First-principles data

PBEsol run on Si4Se5SO2 (space group C2) finished: mean high-frequency relative permittivity = 5.389, isotropically averaged refractive index n(λ → ∞) = 2.321
r²SCAN run on PtAu2 (space group C2/m), -1.2% uniaxial strain along [100] finished: longest Au bond length in the first coordination shell = 2.906 angstrom, mean transverse strain ε_trans = 0.599 %